We ran PET-OMat-S (machine-learned potential) on NaNiSe2 (C2/c) (-2% biaxial strain in the (001) plane) (remark: doubtful: it relaxed to a cell whose proportions differ from the given one's by over 8%) and found that its volume is 21 Å³ per atom.